{"compound": "Cr2NiGeO6", "space_group": "R3, rhombohedral", "method": "r²SCAN+U", "Curie point [K]": 106, "MFA critical temperature T_c [K]": 149, "Curie-Weiss temperature θ_CW [K]": -5.8, "bandwidth of the spin-wave dispersion [meV]": 40, "magnon stiffness [meV Å²]": 103, "exchange stiffness [pJ/m]": 1.7}
{"compound": "CuMgS2O8", "space_group": "P21/c, monoclinic", "method": "HSE06 hybrid DFT", "computed smallest direct gap [eV]": 4.07}
{"compound": "Zr-Pt-Cu-In compound ZrPtCuIn", "space_group": "F-43m, cubic", "method": "r2SCAN meta-GGA", "ΔH_f [eV per atom]": -0.7}
{"compound": "calcium iron niobium nitride CaFeNb2N4", "space_group": "Cmcm, orthorhombic", "method": "r2SCAN meta-GGA", "bare plasma frequency ω_pl [eV]": 1.62, "root mean square (RMS) electron velocity on the Fermi surface [×10⁵ m/s]": 2.53, "figure of merit ρ_0λ [×10⁻¹⁶ Ω m²]": 52.7, "plasma frequency along the direction where it is lowest [eV]": 0.90, "maximum plasma frequency [eV]": 2.15, "ρ × λ (best axis) [×10⁻¹⁶ Ω m²]": 33.6}
{"compound": "Ba4SrAu3", "space_group": "Cc", "method": "r2SCAN meta-GGA", "atomic volume [A^3/atom]": 45}
{"compound": "Ir-Cu-Zn compound IrCuZn4", "space_group": "Cmcm, orthorhombic", "method": "r2SCAN meta-GGA", "avg. Bader vol. (Ir) [Å3]": 19.7, "avg. Bader vol. (Cu) [Å3]": 11.8, "avg. Bader vol. (Zn) [Å3]": 12.0}
{"compound": "Mn-Ni-Al compound MnNi5Al4", "space_group": "P4/mmm, tetragonal", "method": "r2SCAN meta-GGA", "magnetization [T]": 0.47, "spin polarization at E_F [%]": -19}
{"compound": "MgH2F4", "space_group": "Fddd, orthorhombic", "method": "r²SCAN shifted to the HSE06 gap", "refractive index at 589 nm for light polarized along a": 1.43, "real part of the refractive index for E ∥ b at 589 nm": 1.41, "n_c(589 nm)": 1.36}
{"compound": "Sc4Co2Ni", "space_group": "R-3m", "method": "r2SCAN meta-GGA", "electronic density of states at the Fermi level N(E_F) [per eV per atom]": 0.55}
{"compound": "TiHfCSe", "space_group": "P-3m1, trigonal", "method": "r2SCAN meta-GGA", "Re(ε) at 633 nm": 0.66, "imaginary relative permittivity (2nk) at 633 nm": 13}
{"compound": "strontium nickel phosphide SrNi4P2", "space_group": "R-3m, rhombohedral", "method": "r2SCAN meta-GGA", "average QTAIM charge of Sr [e]": 1.36, "average QTAIM charge of Ni [e]": 0.04, "average QTAIM charge of P [e]": -0.75}
{"compound": "Ca3Fe2Ge4", "space_group": "C2/m", "method": "r2SCAN meta-GGA", "largest spin magnetic moment in an atom-centered sphere [μB]": 2.68}